Q: What does PBE0-D3(BJ) give for the gas-phase reaction CoCp(CO)(NMe3) → CoCp(NMe3) + CO (remark: a ground state's spin is unsure)?
A: The r(Co-C), leaving ligand, reactant geometry is 1.782 Å, the Wiberg-Mayer bond order to the leaving group (total) is 0.97, the relaxed force constant of the breaking bond is 267 N/m, the net charge on the dissociating ligand in the undissociated reactant from Bader analysis is -0.30 e and the ΔE_elec for dissociation into unrelaxed fragments is 183 kJ mol⁻¹.

Task: estimate the PBE0-D3(BJ) result for the gas-phase reaction Co(SiH3)(CO)4 → Co(SiH3)(CO)3 + CO.
Answer: r(Co-C), leaving ligand, reactant geometry 1.773 Å, Wiberg-Mayer bond order to the leaving group (total) 0.69, relaxed force constant of the breaking bond 292 N/m, net charge on the dissociating ligand in the undissociated reactant from Bader analysis -0.09 e and ΔE_elec for dissociation into unrelaxed fragments 217 kJ mol⁻¹

Q: What does PBE0-D3(BJ) give for the gas-phase reaction Co(CO)2(NO)(PEt3) → Co(CO)(NO)(PEt3) + CO?
A: The r(Co-C), leaving ligand, reactant geometry is 1.774 Å, the Wiberg-Mayer bond order to the leaving group (total) is 0.75, the relaxed force constant of the breaking bond is 264 N/m, the net charge on the dissociating ligand in the undissociated reactant from Bader analysis is -0.22 e and the ΔE_elec for dissociation into unrelaxed fragments is 194 kJ mol⁻¹.

Q: What does PBE0-D3(BJ) give for the gas-phase reaction Co(CO)4 → Co(CO)3 + CO?
A: The r(Co-C), leaving ligand, reactant geometry is 1.819 Å, the Wiberg-Mayer bond order to the leaving group (total) is 0.69, the relaxed force constant of the breaking bond is 206 N/m, the net charge on the dissociating ligand in the undissociated reactant from Bader analysis is -0.13 e and the ΔE_elec for dissociation into unrelaxed fragments is 152 kJ mol⁻¹.

Q: What does PBE0-D3(BJ) give for the gas-phase reaction Co(C2H4)(CO)2(NO) → Co(C2H4)(CO)(NO) + CO?
A: The r(Co-C), leaving ligand, reactant geometry is 1.785 Å, the Wiberg-Mayer bond order to the leaving group (total) is 0.71, the relaxed force constant of the breaking bond is 245 N/m, the net charge on the dissociating ligand in the undissociated reactant from Bader analysis is -0.16 e and the ΔE_elec for dissociation into unrelaxed fragments is 174 kJ mol⁻¹.

Task: estimate the PBE0-D3(BJ) result for the gas-phase reaction CoCp(CO)(OH2) → CoCp(OH2) + CO (remark: a ground state's spin is unsure).
Answer: r(Co-C), leaving ligand, reactant geometry 1.779 Å, Wiberg-Mayer bond order to the leaving group (total) 0.97, relaxed force constant of the breaking bond 280 N/m, net charge on the dissociating ligand in the undissociated reactant from Bader analysis -0.29 e and ΔE_elec for dissociation into unrelaxed fragments 201 kJ mol⁻¹

Task: estimate the PBE0-D3(BJ) result for the gas-phase reaction CoCp(CO)(CNMe) → CoCp(CO) + CNMe (CNMe: methyl isocyanide).
Answer: r(Co-C), leaving ligand, reactant geometry 1.763 Å, Wiberg-Mayer bond order to the leaving group (total) 0.83, relaxed force constant of the breaking bond 307 N/m, net charge on the dissociating ligand in the undissociated reactant from Bader analysis -0.05 e and ΔE_elec for dissociation into unrelaxed fragments 161 kJ mol⁻¹

Q: What does PBE0-D3(BJ) give for the gas-phase reaction Co(CO)2(NO)(OH2) → Co(CO)(NO)(OH2) + CO?
A: The r(Co-C), leaving ligand, reactant geometry is 1.804 Å, the Wiberg-Mayer bond order to the leaving group (total) is 0.75, the relaxed force constant of the breaking bond is 225 N/m, the net charge on the dissociating ligand in the undissociated reactant from Bader analysis is -0.20 e and the ΔE_elec for dissociation into unrelaxed fragments is 169 kJ mol⁻¹.

Task: estimate the PBE0-D3(BJ) result for the gas-phase reaction Co(CO)2(NO)(SMe2) → Co(CO)(NO)(SMe2) + CO.
Answer: r(Co-C), leaving ligand, reactant geometry 1.794 Å, Wiberg-Mayer bond order to the leaving group (total) 0.74, relaxed force constant of the breaking bond 240 N/m, net charge on the dissociating ligand in the undissociated reactant from Bader analysis -0.20 e and ΔE_elec for dissociation into unrelaxed fragments 175 kJ mol⁻¹